Calculations on NbMoSe2S2 (P-6m2, #187) with GFN1-xTB (tight binding) yield a density of states within about 0.4 eV of the Fermi level of 0.535 states/eV per atom.
Calculations on SiGeN2O (P21) with PBEsol (remark: doubtful: it includes the strain energy of another functional's geometry) yield an energy of mixing from Si2N2O and Ge2N2O in the Cmc21 structure of 3.416 meV/atom.
Calculations on the (11-20) facet of Sn2Si3C4Ge (P3m1, #156) (film thickness 3.4 Å) with PBE yield an electron affinity of 3.80 eV.
Calculations on a (100) slab of Pd2Ni3 (slab thickness ca. 7 Å, Miller indices {211} in the underlying cubic lattice, In substitution at the outermost Pd positions) with PBEsol yield a density of states within about 0.2 eV of the Fermi level of 1.391 states/eV per atom and a spin polarisation near the Fermi level of -65.04 %.